Computed values

With LAK + Boltzmann transport with a constant relaxation time, we obtain for LaRhSi (space group No. 198) (r2SCAN structure) (remark: the same calculation in r2SCAN missed its lab check on Hall coefficients for a constant mean free path) an ordinary weak-field Hall coefficient at 295 K (negative if electron-like) of 10.9 ×10⁻¹⁰ m³/C.

Calculations on LuRu3B2 (space group No. 191) (r2SCAN structure) with r²SCAN + Boltzmann transport with a constant relaxation time (remark: this method missed its lab check on Hall coefficients for a constant mean free path) yield an ordinary weak-field Hall coefficient at 295 K (negative if electron-like) (field along a) of 1.77 ×10⁻¹⁰ m³/C, an ordinary weak-field Hall coefficient at 295 K (negative if electron-like) (field along c) of 2.99 ×10⁻¹⁰ m³/C and an ordinary weak-field Hall coefficient at 295 K (negative if electron-like) (averaged over directions) of 2.18 ×10⁻¹⁰ m³/C.

Calculations on PtTe (space group R-3m) (r2SCAN structure) with r²SCAN + Boltzmann transport with a constant relaxation time (remark: this method missed its lab check on Hall coefficients for a constant mean free path; without dispersion, so weakly bound layers or chains may lie too far apart) yield an ordinary weak-field Hall coefficient at 295 K (negative if electron-like) (field along a) of 1.62 ×10⁻¹⁰ m³/C, an ordinary weak-field Hall coefficient at 295 K (negative if electron-like) (field along c) of 2.00 ×10⁻¹⁰ m³/C and an ordinary weak-field Hall coefficient at 295 K (negative if electron-like) (averaged over directions) of 1.75 ×10⁻¹⁰ m³/C.

With PBEsol + Boltzmann transport with a constant mean free path, we obtain for cuprostibite (Cu2Sb) (r2SCAN structure) (remark: the same calculation in r2SCAN missed its lab check) an ordinary weak-field Hall coefficient at 295 K (negative if electron-like) (field along a) of 0.636 ×10⁻¹⁰ m³/C, an ordinary weak-field Hall coefficient at 295 K (negative if electron-like) (field along c) of 1.39 ×10⁻¹⁰ m³/C and an ordinary weak-field Hall coefficient at 295 K (negative if electron-like) (averaged over directions) of 0.888 ×10⁻¹⁰ m³/C.

With PBEsol + Boltzmann transport with a constant mean free path, we obtain for koutekite (Cu5As2) (r2SCAN structure, axes c < a < b) (remark: the same calculation in r2SCAN missed its lab check) an ordinary weak-field Hall coefficient at 295 K (negative if electron-like) (field along a) of 1.38 ×10⁻¹⁰ m³/C, an ordinary weak-field Hall coefficient at 295 K (negative if electron-like) (field along b) of 0.758 ×10⁻¹⁰ m³/C, an ordinary weak-field Hall coefficient at 295 K (negative if electron-like) (field along c) of 1.25 ×10⁻¹⁰ m³/C and an ordinary weak-field Hall coefficient at 295 K (negative if electron-like) (averaged over directions) of 1.13 ×10⁻¹⁰ m³/C.

With r²SCAN + Boltzmann transport with a constant relaxation time, we obtain for CaZnPb (space group No. 194) (r2SCAN structure) (remark: this method missed its lab check on Hall coefficients for a constant mean free path; the mean Hall coefficient's sign depends on the scattering that is assumed; so anisotropic that a polycrystal's value can lie far from the mean) an ordinary weak-field Hall coefficient at 295 K (negative if electron-like) (field along a) of 31.7 ×10⁻¹⁰ m³/C, an ordinary weak-field Hall coefficient at 295 K (negative if electron-like) (field along c) of 101 ×10⁻¹⁰ m³/C and an ordinary weak-field Hall coefficient at 295 K (negative if electron-like) (averaged over directions) of 54.7 ×10⁻¹⁰ m³/C.

With HSE06 + Boltzmann transport with a constant relaxation time, we obtain for TaGe2 (space group P6222) (r2SCAN structure) (remark: the same calculation in r2SCAN missed its lab check on Hall coefficients for a constant mean free path) an ordinary weak-field Hall coefficient at 295 K (negative if electron-like) (field along a) of 0.557 ×10⁻¹⁰ m³/C, an ordinary weak-field Hall coefficient at 295 K (negative if electron-like) (field along c) of 1.05 ×10⁻¹⁰ m³/C and an ordinary weak-field Hall coefficient at 295 K (negative if electron-like) (averaged over directions) of 0.721 ×10⁻¹⁰ m³/C.

Calculations on Nb2CP MAX phase (r2SCAN structure) with r²SCAN + Boltzmann transport with a constant mean free path (remark: this method missed its lab check) yield an ordinary weak-field Hall coefficient at 295 K (negative if electron-like) (field along a) of -1.17 ×10⁻¹⁰ m³/C, an ordinary weak-field Hall coefficient at 295 K (negative if electron-like) (field along c) of -1.30 ×10⁻¹⁰ m³/C and an ordinary weak-field Hall coefficient at 295 K (negative if electron-like) (averaged over directions) of -1.21 ×10⁻¹⁰ m³/C.

Calculations on LiRhIn2 (space group No. 225) with RPBE + Boltzmann transport with electron-phonon scattering (remark: the same calculation in r2SCAN missed its lab check on Hall coefficients for a constant mean free path) yield an ordinary weak-field Hall coefficient at 295 K (negative if electron-like) of 1.09 ×10⁻¹⁰ m³/C and a phonon-limited Hall mobility at 295 K of 10 cm²/(V s).

With LAK + Boltzmann transport with a constant mean free path, we obtain for IrCuAl2 (space group No. 67) (r2SCAN structure, axes a < c < b) (remark: the same calculation in r2SCAN missed its lab check; a component's sign depends on the scattering that is assumed; so anisotropic that a polycrystal's value can lie far from the mean) an ordinary weak-field Hall coefficient at 295 K (negative if electron-like) (field along a) of 17.7 ×10⁻¹⁰ m³/C, an ordinary weak-field Hall coefficient at 295 K (negative if electron-like) (field along b) of 10.9 ×10⁻¹⁰ m³/C, an ordinary weak-field Hall coefficient at 295 K (negative if electron-like) (field along c) of -25.2 ×10⁻¹⁰ m³/C and an ordinary weak-field Hall coefficient at 295 K (negative if electron-like) (averaged over directions) of 1.14 ×10⁻¹⁰ m³/C.

Calculations on Zr5Al4 (space group No. 193) (r2SCAN structure) with PBEsol + Boltzmann transport with a constant relaxation time (remark: the same calculation in r2SCAN missed its lab check on Hall coefficients for a constant mean free path; so anisotropic that a polycrystal's value can lie far from the mean) yield an ordinary weak-field Hall coefficient at 295 K (negative if electron-like) (field along a) of -0.808 ×10⁻¹⁰ m³/C, an ordinary weak-field Hall coefficient at 295 K (negative if electron-like) (field along c) of 14.4 ×10⁻¹⁰ m³/C and an ordinary weak-field Hall coefficient at 295 K (negative if electron-like) (averaged over directions) of 4.25 ×10⁻¹⁰ m³/C.

With HSE06 + Boltzmann transport with a constant relaxation time, we obtain for Ti6O (space group No. 163) (r2SCAN structure) (remark: the same calculation in r2SCAN missed its lab check on Hall coefficients for a constant mean free path) an ordinary weak-field Hall coefficient at 295 K (negative if electron-like) (field along a) of 4.08 ×10⁻¹⁰ m³/C, an ordinary weak-field Hall coefficient at 295 K (negative if electron-like) (field along c) of -4.62 ×10⁻¹⁰ m³/C and an ordinary weak-field Hall coefficient at 295 K (negative if electron-like) (averaged over directions) of 1.18 ×10⁻¹⁰ m³/C.

With HSE06 + Boltzmann transport with a constant mean free path, we obtain for Mo3Al2C (space group No. 213) (r2SCAN structure) (remark: the same calculation in r2SCAN missed its lab check) an ordinary weak-field Hall coefficient at 295 K (negative if electron-like) of 10.1 ×10⁻¹⁰ m³/C.

Calculations on LiIr3 (space group Imm2) (r2SCAN structure, axes a < c < b) with PBEsol + Boltzmann transport with a constant relaxation time (remark: the same calculation in r2SCAN missed its lab check on Hall coefficients for a constant mean free path) yield an ordinary weak-field Hall coefficient at 295 K (negative if electron-like) (field along a) of 1.91 ×10⁻¹⁰ m³/C, an ordinary weak-field Hall coefficient at 295 K (negative if electron-like) (field along b) of 0.470 ×10⁻¹⁰ m³/C, an ordinary weak-field Hall coefficient at 295 K (negative if electron-like) (field along c) of 2.13 ×10⁻¹⁰ m³/C and an ordinary weak-field Hall coefficient at 295 K (negative if electron-like) (averaged over directions) of 1.50 ×10⁻¹⁰ m³/C.

Calculations on D019 MoRh3 with r²SCAN + Boltzmann transport with electron-phonon scattering (remark: this method missed its lab check on Hall coefficients for a constant mean free path) yield an ordinary weak-field Hall coefficient at 295 K (negative if electron-like) (field along a) of 4.30 ×10⁻¹⁰ m³/C, an ordinary weak-field Hall coefficient at 295 K (negative if electron-like) (field along c) of 7.59 ×10⁻¹⁰ m³/C, an ordinary weak-field Hall coefficient at 295 K (negative if electron-like) (averaged over directions) of 5.40 ×10⁻¹⁰ m³/C and a phonon-limited Hall mobility at 295 K (from the means over directions) of 28 cm²/(V s).

Calculations on Cs7O (space group No. 187) (r2SCAN structure) with PBEsol + Boltzmann transport with a constant mean free path (remark: the same calculation in r2SCAN missed its lab check) yield an ordinary weak-field Hall coefficient at 295 K (negative if electron-like) (field along a) of -16.2 ×10⁻¹⁰ m³/C, an ordinary weak-field Hall coefficient at 295 K (negative if electron-like) (field along c) of -12.9 ×10⁻¹⁰ m³/C and an ordinary weak-field Hall coefficient at 295 K (negative if electron-like) (averaged over directions) of -15.1 ×10⁻¹⁰ m³/C.

With RPBE + Boltzmann transport with electron-phonon scattering, we obtain for LuTl3 (space group No. 221) (remark: the same calculation in r2SCAN missed its lab check on Hall coefficients for a constant mean free path) an ordinary weak-field Hall coefficient at 295 K (negative if electron-like) of -1.58 ×10⁻¹⁰ m³/C and a phonon-limited Hall mobility at 295 K of 6.8 cm²/(V s).

Calculations on L12 Cu3Au (space group No. 221) (r2SCAN structure) with LAK + Boltzmann transport with a constant relaxation time (remark: the same calculation in r2SCAN missed its lab check on Hall coefficients for a constant mean free path; the mean Hall coefficient's sign depends on the scattering that is assumed) yield an ordinary weak-field Hall coefficient at 295 K (negative if electron-like) of 0.069 ×10⁻¹⁰ m³/C.

With r²SCAN+SOC + Boltzmann transport with a constant mean free path, we obtain for Sr5Al9 (space group No. 166) (r2SCAN structure) (remark: the same calculation in r2SCAN missed its lab check; so anisotropic that a polycrystal's value can lie far from the mean) an ordinary weak-field Hall coefficient at 295 K (negative if electron-like) (field along a) of 6.22 ×10⁻¹⁰ m³/C, an ordinary weak-field Hall coefficient at 295 K (negative if electron-like) (field along c) of 3.00 ×10⁻¹⁰ m³/C and an ordinary weak-field Hall coefficient at 295 K (negative if electron-like) (averaged over directions) of 5.15 ×10⁻¹⁰ m³/C.

With PBEsol + Boltzmann transport with a constant relaxation time, we obtain for Cs (space group P63/mmc) (r2SCAN structure) (remark: the same calculation in r2SCAN missed its lab check on Hall coefficients for a constant mean free path) an ordinary weak-field Hall coefficient at 295 K (negative if electron-like) (field along a) of -7.48 ×10⁻¹⁰ m³/C, an ordinary weak-field Hall coefficient at 295 K (negative if electron-like) (field along c) of -6.25 ×10⁻¹⁰ m³/C and an ordinary weak-field Hall coefficient at 295 K (negative if electron-like) (averaged over directions) of -7.07 ×10⁻¹⁰ m³/C.

Calculations on η2-CuAl (r2SCAN structure, axes b < c < a) with HSE06 + Boltzmann transport with a constant relaxation time (remark: the same calculation in r2SCAN missed its lab check on Hall coefficients for a constant mean free path) yield an ordinary weak-field Hall coefficient at 295 K (negative if electron-like) (averaged over directions) of 0.686 ×10⁻¹⁰ m³/C.

With HSE06 + Boltzmann transport with a constant relaxation time, we obtain for Ti2CdC (space group No. 194) (r2SCAN structure) (remark: the same calculation in r2SCAN missed its lab check on Hall coefficients for a constant mean free path; a component's sign depends on the scattering that is assumed; so anisotropic that a polycrystal's value can lie far from the mean) an ordinary weak-field Hall coefficient at 295 K (negative if electron-like) (field along a) of 7.07 ×10⁻¹⁰ m³/C, an ordinary weak-field Hall coefficient at 295 K (negative if electron-like) (field along c) of -0.362 ×10⁻¹⁰ m³/C and an ordinary weak-field Hall coefficient at 295 K (negative if electron-like) (averaged over directions) of 4.59 ×10⁻¹⁰ m³/C.

With PBEsol + Boltzmann transport with a constant relaxation time, we obtain for δ-Ni2Al3 (r2SCAN structure) (remark: the same calculation in r2SCAN missed its lab check on Hall coefficients for a constant mean free path) an ordinary weak-field Hall coefficient at 295 K (negative if electron-like) (field along a) of 2.70 ×10⁻¹⁰ m³/C, an ordinary weak-field Hall coefficient at 295 K (negative if electron-like) (field along c) of 3.67 ×10⁻¹⁰ m³/C and an ordinary weak-field Hall coefficient at 295 K (negative if electron-like) (averaged over directions) of 3.02 ×10⁻¹⁰ m³/C.

Calculations on WAl4 (space group Cm) (r2SCAN structure, axes c < a < b) with r²SCAN + Boltzmann transport with a constant relaxation time (remark: this method missed its lab check on Hall coefficients for a constant mean free path; the mean Hall coefficient's sign depends on the scattering that is assumed; so anisotropic that a polycrystal's value can lie far from the mean) yield an ordinary weak-field Hall coefficient at 295 K (negative if electron-like) (averaged over directions) of -4.63 ×10⁻¹⁰ m³/C.

Calculations on Pd3In (space group Pm-3m) with r²SCAN + Boltzmann transport with electron-phonon scattering (remark: this method missed its lab check on Hall coefficients for a constant mean free path) yield an ordinary weak-field Hall coefficient at 295 K (negative if electron-like) of -0.623 ×10⁻¹⁰ m³/C and a phonon-limited Hall mobility at 295 K of 6.3 cm²/(V s).

With PBEsol + Boltzmann transport with electron-phonon scattering, we obtain for fluorite-type LaH2 (space group No. 225) (remark: the same calculation in r2SCAN missed its lab check on Hall coefficients for a constant mean free path; may not be converged) an ordinary weak-field Hall coefficient at 295 K (negative if electron-like) of 0.018 ×10⁻¹⁰ m³/C.

With HSE06 + Boltzmann transport with a constant mean free path, we obtain for ZrAs2 (space group Pnma) (r2SCAN structure, axes b < a < c) (remark: the same calculation in r2SCAN missed its lab check; the mean Hall coefficient's sign depends on the scattering that is assumed; so anisotropic that a polycrystal's value can lie far from the mean) an ordinary weak-field Hall coefficient at 295 K (negative if electron-like) (field along a) of 62.2 ×10⁻¹⁰ m³/C, an ordinary weak-field Hall coefficient at 295 K (negative if electron-like) (field along b) of -67.6 ×10⁻¹⁰ m³/C, an ordinary weak-field Hall coefficient at 295 K (negative if electron-like) (field along c) of 3.13 ×10⁻¹⁰ m³/C and an ordinary weak-field Hall coefficient at 295 K (negative if electron-like) (averaged over directions) of -0.747 ×10⁻¹⁰ m³/C.

With LAK + Boltzmann transport with a constant relaxation time, we obtain for YNi2Ge2 (space group No. 139) (r2SCAN structure) (remark: the same calculation in r2SCAN missed its lab check on Hall coefficients for a constant mean free path) an ordinary weak-field Hall coefficient at 295 K (negative if electron-like) (field along a) of 2.10 ×10⁻¹⁰ m³/C, an ordinary weak-field Hall coefficient at 295 K (negative if electron-like) (field along c) of -1.09 ×10⁻¹⁰ m³/C and an ordinary weak-field Hall coefficient at 295 K (negative if electron-like) (averaged over directions) of 1.03 ×10⁻¹⁰ m³/C.

With LAK + Boltzmann transport with a constant mean free path, we obtain for Ni2TiSn (space group No. 225) (r2SCAN structure) (remark: the same calculation in r2SCAN missed its lab check; the lattice has imaginary phonons at 295 K in one or more functionals) an ordinary weak-field Hall coefficient at 295 K (negative if electron-like) of 3.13 ×10⁻¹⁰ m³/C.

With HSE06 + Boltzmann transport with a constant relaxation time, we obtain for LaRhGe3 (space group No. 107) (r2SCAN structure) (remark: the same calculation in r2SCAN missed its lab check on Hall coefficients for a constant mean free path) an ordinary weak-field Hall coefficient at 295 K (negative if electron-like) (field along a) of 1.82 ×10⁻¹⁰ m³/C, an ordinary weak-field Hall coefficient at 295 K (negative if electron-like) (field along c) of 5.02 ×10⁻¹⁰ m³/C and an ordinary weak-field Hall coefficient at 295 K (negative if electron-like) (averaged over directions) of 2.89 ×10⁻¹⁰ m³/C.

Calculations on YPd2Si2 (space group No. 139) (r2SCAN structure) with HSE06 + Boltzmann transport with a constant relaxation time (remark: the same calculation in r2SCAN missed its lab check on Hall coefficients for a constant mean free path) yield an ordinary weak-field Hall coefficient at 295 K (negative if electron-like) (field along a) of 0.757 ×10⁻¹⁰ m³/C, an ordinary weak-field Hall coefficient at 295 K (negative if electron-like) (field along c) of -1.06 ×10⁻¹⁰ m³/C and an ordinary weak-field Hall coefficient at 295 K (negative if electron-like) (averaged over directions) of 0.153 ×10⁻¹⁰ m³/C.

With LAK + Boltzmann transport with a constant mean free path, we obtain for TiPdGe (space group No. 189) (r2SCAN structure) (remark: the same calculation in r2SCAN missed its lab check; the mean Hall coefficient's sign depends on the scattering that is assumed) an ordinary weak-field Hall coefficient at 295 K (negative if electron-like) (field along a) of -5.48 ×10⁻¹⁰ m³/C, an ordinary weak-field Hall coefficient at 295 K (negative if electron-like) (field along c) of -1.70 ×10⁻¹⁰ m³/C and an ordinary weak-field Hall coefficient at 295 K (negative if electron-like) (averaged over directions) of -4.22 ×10⁻¹⁰ m³/C.